DFT results

compound, space group, case, method, result, experimental value
Sb4Se3S3, Pmc21, V on Sb's site, the study of a defect in HSE06 (with r2SCAN+rVV10's lattice and size correction), donor level below the CBM (HSE06) 1.12 eV; defect acceptor charge transition level (CTL) relative to E_V from the HSE06 hybrid functional 0.79 eV; deepest defect level from the nearest band edge (HSE06) 0.72 eV, -
Pb2ZrTiO6, P4mm, -, r2SCAN with spin-orbit coupling, VBM spin splitting (r2SCAN) 1 meV; linear spin-splitting coefficient at the valence band maximum (r2SCAN) 0.06 eV Å; r2SCAN Rashba fraction of the VBM spin texture 0.00 %; spin splitting at the bottom of the conduction band with the r2SCAN meta-GGA 19 meV; linear spin-splitting coefficient at the conduction band minimum (r2SCAN) 0.40 eV Å, -
CdI2-type HfSe₂, -, -, vdW-DF-cx, calculated density 7.64 g/cm³; decomposition energy ΔE_d (compound minus competing phases) -147 meV per atom, density = 7.46 g/cm³
AgSe2, Pa-3, -, r2SCAN+rVV10, heat of formation -0.1 eV atom⁻¹, -